r2SCAN+rVV10 gives a free-standing (111) slab of monoclinic (P21/c) ZrO2 with 3 cation layers (bare slab, in-plane cell relaxed, areas from the unrelaxed cell) (remark: not checked against measurements) a mean cation–O bond length for 2-coordinate O at the surface of 1.99 angstrom, an avg. Bader charge of surface O (CN = 2) of -1.26 e, a mean cation–O bond length for 3-coordinate O at the surface of 2.14 angstrom, an avg. Bader charge of surface O (CN = 3) of -1.34 e, a mean cation–O bond length for 4-coordinate O at the surface of 2.21 angstrom and an avg. Bader charge of surface O (CN = 4) of -1.35 e.
PBEsol (partly with r2SCAN force constants) + T-matrix and Boltzmann transport predicts that a magnesium dopant on an indium site in Ga1 In1 O4 Zn1 (R3m, #160) (ordered structure, charge state +1, phonon-carrier scattering neglected, directionally averaged) (remark: the same calculation in r2SCAN missed its lab check on dopants that give free carriers; the defect's scattering is probably a little low; the real, disordered material conducts heat much less well) has a lattice thermal conductivity κL (300 K, 1e17 defects/cm³) of 23.2 W m⁻¹ K⁻¹, a lattice thermal conductivity at room temperature for a defect concentration of 1 × 10¹⁸ cm⁻³ of 23.1 W m⁻¹ K⁻¹, a lattice thermal conductivity at room temperature for a defect concentration of 1 × 10¹⁹ cm⁻³ of 22.2 W m⁻¹ K⁻¹, a κph (T = 300 K, N_def = 1 × 10²⁰ cm⁻³) of 17.2 W m⁻¹ K⁻¹ and a phonon thermal conductivity at room temperature and a defect density of 1 × 10²¹ cm⁻³ of 8.63 W m⁻¹ K⁻¹.
r2SCAN with HSE06 band edges gives molybdenum at an interstitial site in rhombohedral YOF (remark: a lower state may be missing; less sure for a partly filled d or f shell; the host's gap may be too narrow) a charge-state transition level (+2/+1) referenced to the VBM of 4.01 eV, a charge-state transition level (+2/+1) under the CBM of 2.63 eV, a charge-state transition level (+1/0) referenced to the VBM of 5.44 eV and a donor ionization energy (+1/0) of 1.20 eV.
RPBE//r2SCAN+rVV10 gives the reaction Si2H6(g) → Si2H5* + H* (dissociative adsorption) at the two atoms of one dimer (bare Ge and bare Ge) on clean Si(001)-2×1, with its top layer of Ge (2.36 nm² cell) (remark: r2SCAN+rVV10 missed its lab check on barriers) an activation energy from the adsorbed state of 0.54 eV, a saddle-point energy relative to the separated reactants of 0.73 eV, a barrier for the reverse reaction of 1.52 eV and an energetic span of the reaction path (largest rise from any state to a later one) of 0.73 eV.
r2SCAN + T-matrix and Boltzmann transport predicts that Zr on Ga's site in zinc-blende GaP (F-43m) (charge +1, no free-carrier scattering, 1e20 defects/cm³, 300 K, relaxation-time approximation) (remark: this method missed its lab check on dopants that give free carriers; the defect's scattering is probably a little low) has a phonon frequency at 50% thermal conductivity accumulation of 1.5 THz and a MFP below which phonons contribute 50% of the lattice thermal conductivity of 480 nm.
RPBE + dilute-defect thermodynamics predicts that a copper interstitial in Al2 Cu1 (I4/mcm, #140) (remark: not checked against measurements) has a low-temperature effective formation energy at exact stoichiometry of 0.98 eV.
r2SCAN+rVV10 gives one CH4 molecule in a-SiOC (9 at.% C, H-free, Si42C10O64 supercell) (lowest-energy interstitial site of one cell, centre 3.44 Å from the nearest pristine host atom, shortest contact with the host H···O 2.61 Å, static configuration) (remark: the glass is a bond-switching model) an ω_harm of the guest (highest mode, fixed host) of 3130 1/cm, a 2nd highest harmonic vibrational wavenumber of the guest in the rigid glass of 3130 1/cm, a 3rd highest harmonic frequency of the guest (host atoms fixed) of 3120 1/cm, a 4th highest harmonic frequency of the guest (host atoms fixed) of 3010 1/cm, a 5th highest harmonic frequency of the guest (host atoms fixed) of 1540 1/cm and a 6th highest harmonic frequency of the guest (host atoms fixed) of 1540 1/cm.
r2SCAN+rVV10 predicts that the reaction O-H* + RuO4 → O-RuO3(OH)* at a full inhibitor layer of acetic acid (bound by AcOH + OH* → C2H3O2* + H2O; 3.4 per nm²), less one molecule per cell, on amorphous SiO2 surface with an OH density of 4.1 nm⁻² (in-plane cell area 1.45 nm²) (remark: one patch of a glass that a learned potential made; the slab has a lower form) has a qB(reacting H, TS) from Bader charge analysis of 0.65 e and a qB(reacting Ru, TS) from Bader charge analysis of 2.44 e.
HSE06+D3(BJ)//r2SCAN+rVV10 gives Mo_4 on fully CH3-terminated Si(111) (one CH3 on each top Si atom) (lowest-lying isomer found, unreacted with the support) (remark: the same calculation in r2SCAN+rVV10 missed its lab check; rests on an intact structure that is metastable against reacting with the surface) an average binding energy per atom of the supported cluster, free-atom reference (positive = bound) of 1.99 eV and an energy cost of dividing into two surface-bound clusters with 2 and 2 atoms of 2.08 eV.
ωB97M-V//PBE0-D3(BJ) predicts that the gas-phase reaction CoBr2 → CoBr + Br (remark: unsure, as CCSD(T) disagrees) has a bond dissociation enthalpy at 298 K of 337.9 kJ mol⁻¹, a reaction Gibbs free energy at 298 K and 1 bar of 301 kJ mol⁻¹, a reaction Gibbs free energy at 500 K and 1 bar of 275 kJ mol⁻¹ and a reaction Gibbs free energy at 700 K and 1 bar of 248 kJ mol⁻¹.
LDA gives substoichiometric polar Pca2_1 ZrO2 with uncompensated oxygen vacancies occupying 1.56% of the O sublattice (zero stress, Zr32O63 supercell, homogeneous switching via Pbcm with O atoms crossing the cation planes) (remark: the same calculation in r2SCAN+rVV10 missed its lab check; real films switch at far lower fields) a homogeneous-switching coercive field from the path's steepest slope, forward of 13.4 MV/cm and an intrinsic coercive field for backward switching, from the steepest slope of the energy path of 13.5 MV/cm.
harmonic transition-state theory on rev-vdW-DF2 gives the elementary step MoF5* → MoF4* + F* on Si-terminated MoSi2(10-11) (hexagonal phase) (remark: this method missed its lab check on barriers; the surface itself rearranges; it probably has a faster way to split; further bonds break past the saddle) a base-10 logarithm of the forward reaction rate constant in s⁻¹ at 200 °C of 11.4, a base-10 logarithm of the forward reaction rate constant in s⁻¹ at 300 °C of 11.7, a base-10 logarithm of the forward reaction rate constant in s⁻¹ at 400 °C of 11.8, a log10 kb (s⁻¹ per site, unit coverages) at 300 °C of 6.3 and a log10 of the reactive uptake coefficient per gas-surface collision at T = 300 °C of 0.0.
scalar-relativistic r2SCAN predicts that a single gas-phase pair of neutral Zn and Cs atoms (positive sign corresponds to δ+ on Cs, lowest electronic state obtained) has a dipole moment at a separation of 0.3 Å of -0.47 D, a dipole moment at a separation of 0.35 Å of -0.14 D, a dipole moment at a separation of 0.4 Å of -0.24 D, a dipole moment at a separation of 0.45 Å of -0.13 D, a dipole moment at a separation of 0.5 Å of -1.25 D and a dipole moment at a separation of 0.6 Å of 0.16 D.
r2SCAN+rVV10 predicts that the reaction O-H* + Ru(EtCp)(NC4H4) → O-Ru(EtCp)* + pyrrole (Ru(EtCp)(NC4H4) = (ethylcyclopentadienyl)(pyrrolyl)ruthenium) on a-WO3 surface (4.1 OH nm⁻²) representing the native oxide of tungsten (in-plane cell area 1.46 nm²) (remark: not checked against measurements; one patch of a glass that a learned potential made) has a reaction energy before product desorption, relative to the separated reactants of -1.14 eV, an E(separated products) − E(separated reactants) of -0.24 eV and an energy cost of desorbing the volatile by-product of 0.90 eV.
r2SCAN+rVV10 gives polar orthorhombic (Pca21) HfO2 with Al on 6.25% of the cation sites and compensating vacancies on 1.56% of the O sites (film constrained in plane to the (001) net of the polar phase, biaxially strained by 0%, own lowest-energy orientation, alloy modeled by one Hf30Al2O63 SQS) an average effective coordination number of Al of 5.0, a mean bond length around Al of 1.904 angstrom, an average effective coordination number of Hf of 6.6, a mean bond length around Hf of 2.123 angstrom, an average effective coordination number of O of 3.3 and a mean bond length around O of 2.107 angstrom.
PBEsol ΔSCF on HSE06 geometries predicts that a C atom (bonded to 1 O at 1.43 Å and 3 Si at 1.88 to 1.95 Å; bonded to the added O; 0.7 Å into the 4H-SiC from the interface at the C face (000-1) of 4H-SiC) at interstitial O (charge -2; 0.6 Å into the amorphous SiO2 from the interface at the C face (000-1) of 4H-SiC) in a stack of nitrogen-containing SiO2 on the ±(0001) surfaces of 4H-SiC (remark: atoms' shifts narrowly missed their lab check; one small model of the interface; a lower structure may be missing) has a C 1s core-level shift relative to the same atom in the defect-free structure of -1.62 eV, an initial-state part of the defect-induced C 1s BE shift (same atom, with vs. without the defect) of -1.63 eV and a ΔEB^final(C 1s), screening term only, vs. the same atom without the defect of 0.01 eV.